DFT results

| formula | space group | system | functional | remark | electron effective mass m* [m_e] |
|---|---|---|---|---|---|
| Ga3SeS2 | Cm | isolated sheet, thickness 1 layer | rVV10 | - | 0.18 |
| ScBi3S6 | P21/m | - | DFT-r2SCAN | - | 0.45 |
| Hg2Zn3S4Se | Cm | - | DFT-r2SCAN | - | 0.12 |
| In2SeS | P6_3mc | isolated sheet, thickness 1 layer | r2SCAN+D3(BJ)-ATM+SOC | - | 0.23 |
| LiCuGa2Se4 (lithium copper gallium selenide) | I-42m | - | PBEsol+D3 | - | 0.11 |
| Tl2PtCl4Br2 | I4/mmm | - | r2SCAN+SOC | - | 0.65 |
| Cd2ZnSeTe2 | Cmc2_1 | - | DFT-r2SCAN | - | 0.10 |
| CoPSe | Pca2_1 | - | DFT-PBEsol | - | 1.48 |
| B2NP | Pmn2_1 | - | MS0 | - | 0.70 |
| NaLiMn2Cl6 (sodium lithium manganese chloride) | R3 | - | WC | - | 2.83 |
| Sr2CaI6 (strontium calcium iodide) | C2/m | - | rVV10 | doubtful | 0.59 |
| Zn5Se2Te3 | Imm2 | - | DFT-r2SCAN | - | 0.12 |
| NaZnHgGaO4 | I-4 | - | DFT-r2SCAN | - | 0.20 |
| HfZr3Se8 (hafnium zirconium selenide) | R-3m | isolated sheet, 2 ML | HISS+SOC | - | 0.35 |
| Mg2Cd3S3Te2 | R3m | - | WC | doubtful: the gap is so narrow that the bands may be inverted | 0.12 |
| CuAg3Ge2S6 | P1 | - | DFT-r2SCAN | - | 0.15 |
| KRb2Ag3O6 (potassium rubidium silver oxide) | P2/m | - | vdW-DF-C09 | - | 0.72 |
| β-PbO | - | - | vdW-DF-C09 | - | 0.38 |
| Rb2Pt4SeS5 | Cm | - | DFT-HSE06 | - | 0.47 |
| KTlI2 (potassium thallium iodide) | C2/m | - | mTASK | - | 0.72 |
| MgHg2S3 (magnesium mercury sulfide) | Cmc2_1 | - | DFT-PBEsol | - | 0.11 |
| Sn2ZnO3 (tin zinc oxide) | Pmmn | - | HISS | - | 0.40 |
| NaTaBr6 (sodium tantalum bromide) | C2/m | - | vdW-DF-cx | doubtful | 1.38 |
| BaSrTi2O6 (barium strontium titanium oxide) | P4mm | - | DFT-PBEsol | - | 0.57 |